At the sX-LDA level, a BeZn4S5(100) slab [I-4m2, tetragonal] (slab thickness = 3.7 Å) shows an electron affinity of 3.1 eV.